We ran DFT (r2SCAN) on Ru₃Co₂RhAl₆ (space group Cmmm) and found that its mean distance from Rh to its 8 nearest neighbours is 2.551 Å.